[r²SCAN] amorphous InGaZnO4 of low density (5.53 g/cm³), O atom (bonded to 1 In, 1 Ga and 2 Zn at 1.94 to 2.27 Å), defect-free, quenched sample 4 (remark: such values missed their lab check; a learned potential made the glass): ¹⁷O C_Q = -3.95 MHz, quadrupole asymmetry parameter η = 0.41